With DFT-PBEsol, we obtain for Mg3Hf3Cu3Zn2In [Imm2] a mean density of states in a window of roughly ±0.4 eV centred on EF of 0.364 states/eV per atom, a shear modulus (VRH average) of 46.26 GPa, a VRH-averaged elastic modulus E of 120.5 GPa, a maximum zone-centre phonon frequency ω_max of the modelled cell of 284.0 cm-1, a mixing enthalpy with respect to F-43m MgHfCuZn and F-43m MgHfCuIn of -0.701 meV per atom and a Poisson's ratio νH in the Hill approximation of 0.302. Calculations on Nb2TaSi2C5 [P3m1] with DFT-r2SCAN yield a mean density of states in a window of roughly ±0.2 eV centred on EF of 0.297 states/eV per atom. Calculations on FeMnB2 [Amm2] with DFT-HSE06 yield a bulk modulus B0 of 201 GPa. Calculations on CuPtY2 [Amm2] with PET-OMAD-S (machine-learned potential) yield a bulk modulus B0 of 87 GPa. Calculations on Ru2MoTi3 [P4/mmm] with LAK yield a mean density of states in a window of roughly ±0.2 eV centred on EF of 0.626 states/eV per atom. With r²SCAN+D3(BJ), we obtain for beta-arsenic tritelluride (uniaxially strained by -4.5% along [0001], zero transverse strain) an E(ε) − E(0) of 7.714 meV per atom and a uniaxial stress (tension positive) of -2.172 GPa. With DFT (LDA), we obtain for Al2Mn4ScLaMg2 [C222] (remark: doubtful: it includes the strain energy of another functional's geometry) a formation enthalpy of 0.25 eV atom⁻¹. With DFT-HSE06, we obtain for CdKSbCl6 [P312] (-3% biaxial strain parallel to (0001)) an average volume per atom of 31.3 Å3/atom. With HISS, we obtain for Al2PtHf6 [P-62m] (-2% biaxial strain parallel to (11-20)) an average volume per atom of 19.7 Å3/atom. Calculations on AgLiO [F-43m] with SOGGA yield a lowest zone-center optical phonon frequency (negative if imaginary) of 90.22 cm-1. With optPBE-vdW, we obtain for GaGeP [P3m1] a mh* (harmonic average over directions) of 0.092 m₀. With DFT (LDA), we obtain for InCu [P63/mmc] a mean density of states in a window of roughly ±0.2 eV centred on EF of 0.431 states/eV per atom and a mean magnitude of the group velocity on the Fermi surface of 10.17 10⁵ m/s.